- Pca2_1 HfO2 (111) slab in vacuum (5 cation layers), polar axis ∥ c, biaxial strain ε = -3%, uncapped, P+ and P− faces as in the as-cut film: r2SCAN+rVV10 (remark: not checked against measurements; the film left that phase as it relaxed, and what it became depends on the search) spacing between cation layers 1 and 2 (counted from the polarization's positive face) 2.974 Å, spacing between cation layers 2 and 3 (counted from the polarization's positive face) 3.040 Å, spacing between cation layers 3 and 4 (counted from the polarization's positive face) 3.040 Å, spacing between cation layers 4 and 5 (counted from the polarization's positive face) 2.975 Å
- Al_Ru substitution at the Σ3 (112)[1-10] STGB in CsCl-type RuAl, solute coverage of 2.29 nm⁻²: LAK + Landauer transport (remark: the same calculation in r2SCAN missed its lab check on pure metals' clean boundaries; the solute changed the boundary's structure; may not be converged) specific resistance added to the clean boundary's 0.508 fΩ m², specific resistance 1.20 fΩ m², mean electron reflection probability 62.2 %, Landauer conductance per area 0.5161 ×10¹⁵ S/m²
- wurtzite zinc oxide, Li atom occupying a Zn lattice site neighboring the H interstitial, charge 0, C3v symmetry, local vibrational mode: the 3rd highest of 5, shared by the defect's Li and H, 2-fold degenerate: r²SCAN (remark: may lie within the host's longitudinal optical band) share of the mode's kinetic energy (on the defect's Li) 0.40, share of the mode's kinetic energy (on the defect's H) 0.14, share of the mode's kinetic energy (on an O 1.87 Å from the defect's Li, the higher in share of 2 such) 0.11, share of the mode's kinetic energy (on an O 1.88 Å from the defect's Li) 0.10, share of the mode's kinetic energy (on an O 1.87 Å from the defect's Li, the lower in share of 2 such) 0.10, share of the mode's kinetic energy (on an O 0.97 Å from the defect's H) 0.04
- interstitial chlorine in low-density amorphous InGaZnO4 (4.75 g/cm³), charge -1, as a chloride ion, with Cl bonded to In at 2.56 Å, In at 2.74 Å: r²SCAN (remark: a learned potential made the glass) highest harmonic wavenumber of the defect's atoms, with the host held 220 cm-1, Bader charge of that Cl -0.68 e
- the gas-phase dissociative ionization e⁻ + F2 → F⁺ + F + 2 e⁻, parent molecule: fluorine: PBE0-D3(BJ)//ωB97X-D3(BJ) thermochemical threshold energy at 0 K 18.87 eV
- gas-phase dissociative ionization e⁻ + GaPhCl2 → GaPhCl⁺ + Cl + 2 e⁻: r2SCAN-D4//ωB97X-D3(BJ) (remark: not checked against measurements) thermochemical threshold energy at 0 K 11.23 eV
- ligand redistribution NbCl5(g) + Si2H6(g) → NbHCl4(g) + SiH3SiH2Cl(g): r2SCAN-D4//ωB97X-D3(BJ) (remark: not checked against measurements) activation enthalpy at 298 K (from separated reactants, singlet path) 70.9 kJ/mol
- hexagonal SiC (silicon carbide) [P63mc], Cu interstitial at SF(4,1) on (0001), 4H, Zhdanov sequence towards the Si face, q = +1: r2SCAN (VASP) (remark: not checked against measurements; uncertain by about 0.005 eV from the potential step across the fault) segregation energy (on the lowest site in or beside the fault, negative if bound, from the side of the polar fault on which the guest's energy is lower) 0.009 eV
- methylated amorphous SiO2 (a model of SiOCH), with 2.8 Si-CH3 and 1.4 OH per nm², reaction OH* + triazole → C2H2N3* + H2O (triazole = 1,2,4-triazole), 1.45 nm² cell, gas at 10 Pa: transition-state theory on rev-vdW-DF2//r2SCAN+rVV10 (remark: this method missed its lab check on sticking probabilities; one patch of a glass that a learned potential made; the slab may have a lower form) log10 of the net rate per site in s⁻¹, ignoring competing reactions (150 °C) -7.9, log10 of the net rate per site in s⁻¹, ignoring competing reactions (250 °C) -6.6, log10 of the net rate per site in s⁻¹, ignoring competing reactions (350 °C) -5.7, log10 of the net rate per site in s⁻¹, ignoring competing reactions (450 °C) -5.0
- free-standing (11-20) film of 4 cation layers cut from hexagonal (P-3m1) La2O3, hkl relative to a 3.9 Å × 3.9 Å × 6.1 Å cell, unpassivated: r2SCAN+rVV10 (remark: not checked against measurements) surface energy (mean of both faces) 1.29 J/m2, energy relative to the bulk hexagonal (P-3m1) phase 831.6 meV per cation, magnitude of the difference between its faces' vacuum levels 0.00 eV
- Al(CH3)F2 adsorbed on Mo(110): optB88-vdW//rev-vdW-DF2 (remark: the same calculation in rev-vdW-DF2 missed its lab check on binding energies; some starts fell apart, so it may be short-lived) harmonic free energy of adsorption at 10 Pa (200 °C) -0.56 eV, harmonic free energy of adsorption at 10 Pa (300 °C) -0.30 eV, harmonic free energy of adsorption at 10 Pa (400 °C) -0.05 eV
- F-terminated Si(100)-(2×1), one F per dimer atom, etch step (*Ge)SiF3 + F2(g) → *GeF + SiF4(g) (F2 breaking the last Si-Ge back bond; once the site has reacted with 2 F2; Ge in place of two of the site's Si neighbours), in-plane supercell area: 1.18 nm2: rev-vdW-DF2//r2SCAN+rVV10 (remark: not checked against measurements) reaction energy (from the separated reactants to the separated products) -6.59 eV
- amorphous Si3N4 with 4.3 NH2 and 4.3 NH per nm², reaction Ru(C6H6)(chd) → Ru(C6H6)* + chd (Ru(C6H6)(chd) = (benzene)(1,3-cyclohexadiene)ruthenium) at a full inhibitor layer of acetic acid (bound by AcOH + NH2* → C2H3O2* + NH3; 4.3 per nm²), less one molecule per cell,, 1.16 nm² cell, gas at 10 Pa: transition-state theory on HSE06-D3(BJ)//r2SCAN+rVV10 (remark: not checked against measurements; from a constrained structure, not a true saddle; its edge-sharing tetrahedra may be unusually reactive; one patch of a glass that a learned potential made; the constraint may raise the top; the slab has a lower form; with estimated vibrations) log10 of the rate constant of the reaction from the adsorbed state in s⁻¹ (250 °C) -20.2
- CdTe [F-43m], Zn on Cd's site at the coherent twin boundary on (111), a rotation twin, charge 0: PBEsol on r2SCAN geometries (remark: not checked against measurements) segregation energy (on the site nearest the fault plane, negative if bound) 0.009 eV, segregation energy (on the lowest site near the fault, negative if bound) 0.000 eV
- Al(CH3)3_ads on ruthenium (10-11): detailed balance with unit sticking on optB88-vdW//rev-vdW-DF2 (remark: the same calculation in rev-vdW-DF2 missed its lab check on binding energies; some starts fell apart, so it may be short-lived) log10 of the desorption rate constant in s⁻¹ (200 °C) -5.2, log10 of the desorption rate constant in s⁻¹ (300 °C) -1.2, log10 of the desorption rate constant in s⁻¹ (400 °C) 1.6
- transition state of the gas-phase ligand exchange Rh(CH2CHCH2)3 + SiH3N(CH3)2 → Rh(CH2CHCH2)2(N(CH3)2) + SiH3CH2CHCH2, spin multiplicity 1, reaction step 1/2: ωB97X-D3(BJ) magnitude of the imaginary frequency 237 cm-1, total Hirshfeld charge on the first reactant's atoms 0.16 e
- tetragonal Hf2Si (dihafnium silicide) [I4/mcm], grain-boundary-free, perfectly rough surfaces (p = 0), orientationally averaged: RPBE + a Boltzmann size-effect model (remark: not checked against measurements; its bulk resistivity comes from a calculation that missed its lab check) square-wire resistivity at 295 K (5 nm wide) 85.2 μΩ cm, square-wire resistivity at 295 K (10 nm wide) 58.1 μΩ cm, square-wire resistivity at 295 K (20 nm wide) 44.2 μΩ cm, square-wire resistivity at 295 K (50 nm wide) 36.2 μΩ cm
- sapphire (alumina), C interstitial, charge state 0, C1 symmetry: r²SCAN bond length C-O (at the defect) 1.310 Å, net spin moment 0 μB
- LaF3(0001), reaction La* + 3 F* + Al(CH3)3(g) → La vacancy + LaF2(CH3)(g) + AlF(CH3)2(g) at a top La atom (originally bonded to 9 F), 1.33 nm² cell: ωB97M-V//r2SCAN+rVV10 (remark: r2SCAN+rVV10 missed its lab check on which materials etch) overall reaction energy per atom removed 7.23 eV
- the reaction Mo(PF3)6(g) + 2 SiH3N(CH3)2(g) → MoSi2(s) + 2 HN(CH3)2(g) + 6 PF3(g) + 2 H2(g): ωB97M-V with measured sublimation enthalpies and rev-vdW-DF2's formation energy of the solid (remark: this method missed its lab check) reaction enthalpy at 298 K 1.19 eV
- substitutional Zn at the In site with added H near the interface between amorphous Al2O3 and bixbyite In2O3(001), at a depth of 3.9 Å from interface 1 in bixbyite In2O3: HSE06 (remark: one site in one model; not checked against measurements) passivation reaction energy (negative if exothermic) exchanging atoms with H2 molecules (Fermi level at mid-gap of bixbyite In2O3) -2.24 eV
- elementary step TiBr2* + H* ⟶ TiBr* + HBr* on Al-terminated γ-phase TiAl(110): harmonic transition-state theory on optB88-vdW//rev-vdW-DF2 (remark: the same calculation in rev-vdW-DF2 missed its lab check on barriers) log10 of the forward rate constant in s⁻¹ (200 °C, per site at unit coverages) -12.8, log10 of the forward rate constant in s⁻¹ (300 °C, per site at unit coverages) -8.2, log10 of the forward rate constant in s⁻¹ (400 °C, per site at unit coverages) -5.0, log10 of the backward rate constant in s⁻¹ (300 °C, per site at unit coverages) 12.0
- the reaction NbCp(CO)3* → Nb(CO)3* + (Cp)* on Si-terminated NbSi2(10-12): rev-vdW-DF2 (remark: this method missed its lab check; the surface itself rearranges; the saddle has no imaginary mode on a rigid slab; the barrier may be too low, as DFT didn't follow the whole path; the barrier may be far too high, as the path may not begin at the reactant's lowest pose; DFT didn't follow the whole path) activation barrier from the adsorbed reactant 1.61 eV
- Cl_i defect in amorphous In-Ga-Zn oxide, cation ratio In:Ga:Zn = 10:1:1, E_F at the CBM, referenced to ½Cl2: HSE06 (remark: a learned potential made the glass; not checked against measurements) standard deviation over sites of the formation energy (charge -1) 0.51 eV
- the gas-phase reaction AlMe2Cl(NH3) → AlMe2Cl + NH3: CCSD(T)//PBE0-D3(BJ) bond dissociation enthalpy at 298 K 113.5 kJ/mol
- Si-doped Σ5 (210)[001] symmetric tilt grain boundary in fcc Cu, substitutional at Cu site, 7.0 solute atoms/nm²: PBEsol + Landauer transport (remark: the same calculation in r2SCAN missed its lab check on pure metals' clean boundaries; the solute changed the boundary's structure; may not be converged) specific resistance added to the clean boundary's 0.231 fΩ m², specific resistance 0.370 fΩ m², mean electron reflection probability 30.0 %, Landauer conductance per area 0.8112 ×10¹⁵ S/m²
- La_Ru defect in an MIM stack of amorphous SiO2 between Ru(0001) electrodes with an excess of 1.1 O/nm², 1.2 Å from the outermost electrode layer at interface 1, site with 1 O + 9 Ru nearest neighbours, areal density 10.5×10¹³ cm⁻²: PBEsol (remark: one site in one model; the defect moves or rebonds away from this site; not checked against measurements) formation energy at the electrode's Fermi level (against double hcp La and hcp Ru) -2.59 eV
- amorphous In-Zn oxide (In:Zn = 1:5), O atom (bonded to 3 In and 2 Zn; 3.06 Å from the defect) at interstitial H (charge +1; as a hydroxyl; nearest metals Zn at 2.4 Å, Zn at 2.4 Å, Zn at 2.6 Å, Zn at 2.7 Å and Zn at 2.7 Å): r²SCAN (remark: not checked against measurements; a learned potential made the glass; without the cell's charged background, about 0.2 eV higher per unit of positive charge; with the core hole its sign may differ) initial-state O 1s binding-energy shift (relative to its element's mean in the defect-free film) -0.04 eV, initial-state O 1s binding-energy shift (relative to the same atom without the defect) 0.25 eV
- GeO(OH)⁺ + OH + 2e⁻ channel in electron ionization of gas-phase GeO(OH)2: r2SCAN-D4//ωB97X-D3(BJ) (remark: not checked against measurements) thermochemical threshold energy at 0 K 13.16 eV
- indium zinc oxide (amorphous, 1 In per 3 Zn), Zn atom (bonded to 5 O; 2.67 Å from the defect) at interstitial H (charge -1; as H on metal; nearest metals Zn at 1.7 Å, Zn at 1.7 Å, Zn at 2.5 Å, Zn at 2.7 Å and Zn at 2.8 Å): r²SCAN (remark: such values missed their lab check; a learned potential made the glass; usually not the lowest form at this charge) quadrupole coupling C_Q of ⁶⁷Zn -12.5 MHz, field-gradient asymmetry η 0.63
- Al(CH3)Cl2 adsorbed on Al/Rh-terminated RhAl(110): RPBE//rev-vdW-DF2 (remark: the same calculation in rev-vdW-DF2 missed its lab check on binding energies; some starts fell apart, so it may be short-lived) harmonic free energy of adsorption at 10 Pa (200 °C) 0.52 eV, harmonic free energy of adsorption at 10 Pa (300 °C) 0.78 eV, harmonic free energy of adsorption at 10 Pa (400 °C) 1.03 eV
- single Cu atom on free-standing ML 1T-PtSe2 with a top-bottom Se vacancy pair at the shortest possible separation: RPBE on r2SCAN+rVV10 geometries (remark: not checked against measurements; may not be converged; leaving the opening costs more) barrier to pass through the sheet from where it lands 1.03 eV